First-principles data

[optB88-vdW] monoclinic TaPt2Te6 [C2/m, no. 12]: volume per atom = 28.7 Å³ per atom
[DFT (PBEsol)] MoCrSb4 [P2/m], -1.5% biaxial strain in the (001) plane, other dimensions held: mean nearest-neighbour distance = 2.657 Å, shortest Cr–neighbor distance in the first coordination shell = 2.644 Å, first-shell Cr bond distance (max.) = 2.665 Å
[DFT (PBEsol)] rhombohedral PbZnTe2 [R-3m, no. 166]: electronic DOS in a window of about ±0.2 eV centered on the Fermi energy = 0.203 states/eV per atom, mean Fermi speed = 6.042 10⁵ m/s
[DFT (PBEsol)] trigonal Ti2HfCN2 [P3m1, no. 156]: volume per atom = 10.3 Å³ per atom